DFT results

Compound, Space group, System, Theory, Remark, Result
orthorhombic CaYZn4, "Immm, #71", "neutral interstitial yttrium (Y_i), 24-atom host supercell", DFT-PBEsol, -, DOS within ~0.4 eV of E_F 0.647 states/eV per atom
tetragonal BaIrPdIn2, "P4/nmm, #129", "neutral interstitial iridium (Ir_i), 30-atom host supercell", DFT-HSE06, -, DOS within ~0.4 eV of E_F 0.431 states/eV per atom
orthorhombic Sc3Cu, "Immm, #71", -, DFT-r2SCAN, -, DOS within ~0.4 eV of E_F 1.079 states/eV per atom
Zr2VNi3, R-3m, -, DFT-PBEsol, -, DOS within ~0.4 eV of E_F 1.225 states/eV per atom
cubic MgTiFe4, "F-43m, #216", "substitutional silver on the magnesium site (AgMg), 1 out of 4", DFT (LDA), doubtful, DOS within ~0.4 eV of E_F 1.017 states/eV per atom; spin polarization near the Fermi level -5.48 %; total magnetic moment per cell 22.68 Bohr magnetons; maximum spin magnetic moment on a single atom 1.637 Bohr magnetons
orthorhombic Ti2Ru3RhAl2, "Pmm2, #25", "substitutional iron on the ruthenium site (FeRu) (next to 2 Al, 2 Rh, 4 Ru and 6 Ti), 1 out of 12", DFT-PBEsol, -, DOS within ~0.4 eV of E_F 0.399 states/eV per atom
rhombohedral Ti3PtSe6, "R-3, #148", "neutral oxygen at an interstitial site (O_i), 30-atom host supercell", r2SCAN-L, "doubtful: the average over energy may be far from the value at the Fermi level itself, and can even change the other way", DOS within ~0.4 eV of E_F 0.524 states/eV per atom
cubic IrCuAl2, "Fm-3m, #225", "substitutional lead on the aluminum site (PbAl), 1 out of 16", DFT-r2SCAN, -, DOS within ~0.4 eV of E_F 0.361 states/eV per atom
tetragonal Mg3TiRh4, "P4/mmm, #123", "substitutional gold on the rhodium site (AuRh), 1 out of 16", HSE12, -, DOS within ~0.4 eV of E_F 0.241 states/eV per atom
tetragonal Ti2SiAs3, "P-4m2, #115", -, rev-vdW-DF2, -, DOS within ~0.4 eV of E_F 0.342 states/eV per atom
tetragonal Ir3PtAl4, "P4/mmm, #123", "neutral aluminum-site vacancy (VAl) (13-fold site), 32-atom host supercell", DFT-r2SCAN, -, DOS within ~0.4 eV of E_F 0.241 states/eV per atom
monoclinic Y4RuIr, "C2/c, #15", "substitutional tantalum on the yttrium site (TaY) (12-fold site), 1 out of 16", optB88-vdW, -, DOS within ~0.4 eV of E_F 0.853 states/eV per atom